{"compound": "C49 ZrSi2", "system": "at 20 GPa", "method": "r2SCAN meta-GGA", "longest distance from Zr to its first shell of neighbours [Å]": 2.846, "change in volume [%]": -11.60}
{"compound": "Zr8Co3Cu", "space_group": "C222", "system": "+0.5% biaxial strain in the (010) plane", "method": "r2SCAN meta-GGA", "longest distance from Zr to its first shell of neighbours [Å]": 3.505, "strain normal to the (010) plane [%]": -0.655}
{"compound": "monoclinic Hf2ZrTiN4", "space_group": "C2/m", "system": "-2% strain applied along the [100] axis", "method": "r2SCAN meta-GGA", "longest distance from Zr to its first shell of neighbours [Å]": 2.265, "mean transverse strain [%]": 0.553}